Computed values

[DFT (PBEsol)] aluminium tantalate (P2/c, #13): calculated minimum direct energy gap = 3.850 eV
[hybrid DFT (HSE06)] silicon carbide (P42/mnm, #136), +1.6% biaxial strain in the (001) plane, other dimensions held: calculated minimum direct energy gap = 4.092 eV; vs lab value: unstrained SiC (3C, F-43m): smallest direct gap = 6.0 eV (298 K)
[hybrid DFT (HSE06)] SnSr2O3Se (Ama2, #40): calculated minimum direct energy gap = 3.233 eV
[DFT (PBEsol)] CuRbTe (P-6m2, #187): calculated minimum direct energy gap = 0.629 eV
[LC-ωPBE] AlLu3C2F4 (Cm, #8), on the lattice of Lu3ScC2F4: calculated minimum direct energy gap = 7.459 eV
[hybrid DFT (HSE06)] CaRbCsH4 (I4mm, #107): calculated minimum direct energy gap = 4.196 eV
[DFT (r2SCAN)] stannite-type CZGS, -0.5% biaxial strain in the (001) plane: calculated minimum direct energy gap = 0.799 eV; vs lab value: unstrained Cu2ZnGeS4 (stannite, I-42m): band gap = 2.25 eV (300 K, direct)
[DFT (PBEsol)] Sn2KCsO3 (C2, #5): calculated minimum direct energy gap = 1.303 eV
[N12-SX] ordered Cs0.4Li0.6I (C2/m, #12), at 6 GPa: calculated minimum direct energy gap = 4.742 eV
[DD-r2SCANH] ordered Cs0.5Rb0.5Te (Pmc21, #26), -1% biaxial strain in the (001) plane: calculated minimum direct energy gap = 2.401 eV
[hybrid DFT (HSE06)] Li3RbCsI5 (Cm, #8): calculated minimum direct energy gap = 4.851 eV
[DFT (r2SCAN)] rocksalt strontia, +2.4% shear strain between [001] and [110]: calculated minimum direct energy gap = 3.822 eV; vs lab value: unstrained SrO (NaCl structure, Fm-3m): smallest direct gap = 5.79 eV (2 K, at X)
[r2SCAN+SOC] SrB2PtO6 (R-3), +2% biaxial strain in the (11-20) plane: calculated minimum direct energy gap = 2.717 eV
[hybrid DFT (HSE06)] AgBiF4 (P4/mmm): calculated minimum direct energy gap = 3.912 eV
[evGW0@r2SCAN] Al2CuAgTe4 (I-4, #82): calculated minimum direct energy gap = 2.067 eV
[rVV10] LiCuHfBr6 (R3): calculated minimum direct energy gap = 1.935 eV